Calculated properties

slab model of the orthorhombic Pca21 Hf0.5Zr0.5O2 (010) surface (free-standing, 4 cation layers), polarization along c, alternating Hf and Zr planes, 2 O per 27 Å² cell on each surface replaced by 2 F each by LDA on r2SCAN+rVV10 geometries (remark: not checked against measurements; the bare film is only metastable; it may have no barrier to the lower form; only metastable) -> reaction energy relative to the bare film per O replaced by 2 F, consuming HF and releasing H2O (negative if favorable) -2.510 eV
slab model of the orthorhombic Pca21 ZrO2 (011) surface (free-standing, 8 cation layers), P ∥ c, F⁻(ads) on the P+ face and substitutional F_O on the P− face, 2 of each per 38 Å² cell by HSE06 on r2SCAN+rVV10 geometries (remark: not checked against measurements; includes the effect of the field from its faces' net charge; the bare film is only metastable; it may have no barrier to the lower form; only metastable) -> reaction energy per pair of surface charges added to the bare film, consuming HF and releasing H2O (negative = favorable) -2.283 eV
slab model of the orthorhombic Pca21 HfO2 (001) surface (free-standing, 3 cation layers), c-axis polarization, per 26 Å² cell: 1 extra OH⁻ on the positive side, 1 extra H⁺ on the negative side by one-shot HSE06 on r2SCAN+rVV10 orbitals and geometries (remark: not checked against measurements; the bare film is only metastable) -> total-energy change per pair of compensating surface charges, relative to the bare film, with H2O consumed (negative if favored) -3.305 eV